Computed values

crystal & symmetry & case & theory & work function [eV] \\
\hline
GaCuMg4 (001) surface & C2/c & film 7.2 angstroms in thickness & hybrid DFT (HSE06) & 3.7 \\
RuWTi2 (110) surface & P4/mmm & film 6.5 angstroms in thickness & r2SCAN+SOC & 4.6 \\
Ta4VMn5 & P4/mmm & (101) surface, 11.7 Å film & DFT-PBEsol & 4.0 \\
LaO3 (001) surface & Cmcm & film 10.4 angstroms in thickness & r2SCAN+D3(BJ)-ATM & 4.0 \\
YGe3 (100) surface & Cmcm & film 10.0 angstroms in thickness & vdW-DF3-opt1 & 4.3 \\
NbRhCuIn & F-43m & (110) surface, 11.1 Å film & BLYP & 3.8 \\
Ti2RuNiGe2 & Pmn21 & (100) surface, 7.6 Å film & DFT-PBEsol & 4.5 \\
B11 AgTi (101) surface & - & film 5.4 angstroms in thickness & hybrid DFT (HSE06) & 3.8 \\